Simulation summary

We ran r²SCAN on the Au2GaSb(110) surface (space group No. 122) (9.6 Å film) and found that its calculated electronic band gap is 0.00 eV.
We ran HSE on a film, in (110) orientation, of YbIr (about 12 Å thick, with Ag for the outermost Ir) and found that its N(E) within ~0.2 eV of EF is 0.595 states/eV per atom.